DFT results

DD-PBE0 on HSE06 geometries predicts that a mercury-for-aluminum substitution in sapphire (Al2O3) (charge +2, spin 1/2, about C1 symmetry, nucleus: O with 3 Al at 1.92 to 2.10 Å and 1 Hg at 2.05 Å, 2.69 Å from the atom with the most spin) has an isotropic hyperfine interaction with the oxygen-17 nucleus of -7.65 MHz, an axial component of the ¹⁷O hyperfine tensor, (A∥ − A_iso)/2 of -9.07 MHz, a ¹⁷O quadrupolar coupling constant CQ of -9.62 MHz and an atomic spin population (Voronoi partitioning) of 0.045 electrons.
PBEsol on HSE06 geometries gives the hydrogen–tantalum complex (H_i–Ta_Zr) in monoclinic ZrO2 (charge -1, spin 1/2, about C1 symmetry, nucleus: O with 3 Zr at 2.14 to 2.23 Å and 1 Ta at 2.23 Å, 2.23 Å from the atom with the most spin) an isotropic hyperfine interaction with the oxygen-17 nucleus of 0.45 MHz, an axial component of the ¹⁷O hyperfine tensor, (A∥ − A_iso)/2 of -2.97 MHz, a ¹⁷O quadrupolar coupling constant CQ of -1.45 MHz and an atomic spin population (Voronoi partitioning) of 0.030 electrons.
r²SCAN on HSE06 geometries gives the vacancy–fluorine complex (V_Mg–F_O) in MgO (space group #225) (charge +2, spin 3/2, about C2v symmetry, nucleus: O with 5 Mg at 2.14 to 2.25 Å, with the most spin, mean of 2 alike) (remark: HSE06, which gave the structure, may spread the hole too far; in a test radical the isotropic part was over 25% off the all-electron value) an isotropic hyperfine interaction with the oxygen-17 nucleus of -24.9 MHz and an axial component of the ¹⁷O hyperfine tensor, (A∥ − A_iso)/2 of -29.7 MHz.
hybrid DFT (HSE06) predicts that Nb on Hf's site next to Si on Hf's site in monoclinic HfO2 (space group P21/c) (charge 0, spin 1/2, about C1 symmetry, nucleus: O with 1 Nb at 2.01 Å and 2 Hf at 2.15 to 2.18 Å, 2.01 Å from the atom with the most spin) has an isotropic hyperfine interaction with the oxygen-17 nucleus of 3.09 MHz, an axial component of the ¹⁷O hyperfine tensor, (A∥ − A_iso)/2 of -3.23 MHz, a ¹⁷O quadrupolar coupling constant CQ of -1.21 MHz, a η of 0.36, an atomic spin population (Voronoi partitioning) of 0.020 electrons and a p contribution to the site's PAW-sphere spin magnetisation of -0.001 electrons.
DD-PBE0 on HSE06 geometries gives the nitrogen–fluorine complex (N_O–F_O) in rutile GeO2 (space group #136) (charge +1, spin 1/2, about C2v symmetry, nucleus: O with 3 Ge at 1.88 to 1.92 Å, 2.7 Å from the atom with the most spin, mean of 4 alike) an isotropic hyperfine interaction with the oxygen-17 nucleus of -1.43 MHz, an axial component of the ¹⁷O hyperfine tensor, (A∥ − A_iso)/2 of -2.34 MHz, a ¹⁷O quadrupolar coupling constant CQ of 7.69 MHz and an atomic spin population (Voronoi partitioning) of 0.010 electrons.
r²SCAN on HSE06 geometries gives the tungsten–gallium complex (W_Hf–Ga_Hf) in ZrHfO4 (space group #7) (polar orthorhombic phase, Hf and Zr in alternate (001) planes, charge 0, spin 1/2, about C1 symmetry, nucleus: O with 1 Ga at 2.07 Å, 2 Zr at 2.17 to 2.32 Å and 1 W at 2.21 Å, 2.21 Å from the atom with the most spin) (remark: in a test radical the isotropic part was over 25% off the all-electron value) an isotropic hyperfine interaction with the oxygen-17 nucleus of -4.79 MHz and an axial component of the ¹⁷O hyperfine tensor, (A∥ − A_iso)/2 of -3.96 MHz.
r²SCAN on HSE06 geometries predicts that a tungsten-for-gallium substitution in ZnGaInO4 (space group #10) (Ga and Zn ordered in rows, charge +2, spin 1/2, about Cs symmetry, nucleus: O with 1 W at 1.86 Å and 2 Zn at 2.06 Å, 1.86 Å from the atom with the most spin) (remark: sensitive to the k-mesh; in a test radical the isotropic part was over 25% off the all-electron value) has an isotropic hyperfine interaction with the oxygen-17 nucleus of -9.01 MHz and an axial component of the ¹⁷O hyperfine tensor, (A∥ − A_iso)/2 of -11.3 MHz.
hybrid DFT (HSE06) gives the nitrogen–nitrogen complex (N_O–N_O) in cubic In2O3 (charge +2, spin 1, about C2 symmetry, nucleus: O with 4 In at 2.13 to 2.25 Å, 3.5 Å from the atom with the most spin, mean of 2 alike) an isotropic hyperfine interaction with the oxygen-17 nucleus of -2.38 MHz, an axial component of the ¹⁷O hyperfine tensor, (A∥ − A_iso)/2 of -0.96 MHz, a ¹⁷O quadrupolar coupling constant CQ of 1.78 MHz, a η of 0.37, an atomic spin population (Voronoi partitioning) of 0.011 electrons and a l = 0 projected spin population in the atom's PAW sphere of 0.001 electrons.
DD-PBE0 on HSE06 geometries gives Rh on Zn's site in wurtzite ZnO (space group P63mc) (charge 0, spin 3/2, about C3v symmetry, nucleus: O with 4 Zn at 1.97 to 1.99 Å, 3.21 Å from the atom with the most spin) an isotropic hyperfine interaction with the oxygen-17 nucleus of -1.82 MHz, an axial component of the ¹⁷O hyperfine tensor, (A∥ − A_iso)/2 of -0.57 MHz, a ¹⁷O quadrupolar coupling constant CQ of 0.13 MHz and an atomic spin population (Voronoi partitioning) of 0.010 electrons.
PBEsol on HSE06 geometries predicts that the germanium–aluminum complex (Ge_Y–Al_Y) in bixbyite Y2O3 (charge 0, spin 1/2, on the Y site with 6 O at a mean 2.28 Å and the Y site with 6 O at a mean 2.28 Å, about C1 symmetry, nucleus: O with 1 Ge at 1.82 Å and 2 Y at 2.25 to 2.32 Å, 1.82 Å from the atom with the most spin) (remark: this charge is never the stable one) has an isotropic hyperfine interaction with the oxygen-17 nucleus of -41.3 MHz, an axial component of the ¹⁷O hyperfine tensor, (A∥ − A_iso)/2 of -13.7 MHz, a ¹⁷O quadrupolar coupling constant CQ of -5.05 MHz and an atomic spin population (Voronoi partitioning) of 0.090 electrons.
r²SCAN on HSE06 geometries gives Li on Ga's site in beta-Ga2O3 (space group C2/m) (charge -1, spin 1/2, on the Ga site with 4 O at a mean 1.84 Å, about Cs symmetry, nucleus: O with 2 Ga at 2.01 Å and 1 Li at 2.03 Å, with the most spin) (remark: in a test radical the isotropic part was over 25% off the all-electron value) an isotropic hyperfine interaction with the oxygen-17 nucleus of -96.0 MHz and an axial component of the ¹⁷O hyperfine tensor, (A∥ − A_iso)/2 of -122 MHz.
DD-PBE0 on HSE06 geometries gives the sulfur–germanium complex (S_O–Ge_Si) in low quartz (SiO2) (charge -1, spin 1/2, about C1 symmetry, nucleus: O with 2 Si at 1.60 to 1.62 Å, 4.24 Å from the atom with the most spin) (remark: a lower, rearranged state exists) an isotropic hyperfine interaction with the oxygen-17 nucleus of -5.80 MHz, an axial component of the ¹⁷O hyperfine tensor, (A∥ − A_iso)/2 of -1.02 MHz, a ¹⁷O quadrupolar coupling constant CQ of -5.10 MHz and an atomic spin population (Voronoi partitioning) of 0.006 electrons.
hybrid DFT (HSE06) predicts that the yttrium–strontium complex (Y_La–Sr_La) in A-type La2O3 (charge 0, spin 1/2, about C1 symmetry, nucleus: O with 1 Y at 2.42 Å, 1 O at 2.49 Å, 3 La at 2.66 to 2.93 Å and 1 Sr at 2.72 Å, with the most spin) (remark: a lower, rearranged state exists) has an isotropic hyperfine interaction with the oxygen-17 nucleus of -48.2 MHz, an axial component of the ¹⁷O hyperfine tensor, (A∥ − A_iso)/2 of -89.7 MHz, a ¹⁷O quadrupolar coupling constant CQ of -10.8 MHz, a η of 0.09, an atomic spin population (Voronoi partitioning) of 0.602 electrons and a l = 0 projected spin population in the atom's PAW sphere of 0.010 electrons.
DD-PBE0 on HSE06 geometries gives the vacancy–gallium complex (V_O–Ga_Ti) in rutile TiO2 (charge 0, spin 1/2, about C1 symmetry, nucleus: O with 3 Ti at 1.86 to 2.01 Å, 2.01 Å from the atom with the most spin) (remark: the defect's images may have set the spin's place) an isotropic hyperfine interaction with the oxygen-17 nucleus of 5.52 MHz, an axial component of the ¹⁷O hyperfine tensor, (A∥ − A_iso)/2 of -2.56 MHz and an atomic spin population (Voronoi partitioning) of 0.013 electrons.
r²SCAN on HSE06 geometries gives a molybdenum-for-titanium substitution in antiferrodistortive TiSrO3 (charge 0, spin 1, about C4h symmetry, nucleus: O with 2 Ti at 1.92 to 1.98 Å and 3 Sr at 2.75 to 2.77 Å, 4.37 Å from the atom with the most spin, mean of 8 alike) (remark: some of the distortion may be the host's own; in a test radical the isotropic part was over 25% off the all-electron value) an isotropic hyperfine interaction with the oxygen-17 nucleus of -0.13 MHz and an axial component of the ¹⁷O hyperfine tensor, (A∥ − A_iso)/2 of -0.17 MHz.
hybrid DFT (HSE06) predicts that the silicon–silicon complex (Si_Hf–Si_Hf) in hafnon (HfSiO4) (charge +1, spin 1/2, about C1 symmetry, nucleus: O with 1 Si at 1.70 Å and 1 Hf at 2.35 Å, with the most spin) has an isotropic hyperfine interaction with the oxygen-17 nucleus of -41.0 MHz, an axial component of the ¹⁷O hyperfine tensor, (A∥ − A_iso)/2 of -131 MHz, a ¹⁷O quadrupolar coupling constant CQ of -14.8 MHz, a η of 0.35, an atomic spin population (Voronoi partitioning) of 0.886 electrons and a l = 0 projected spin population in the atom's PAW sphere of 0.012 electrons.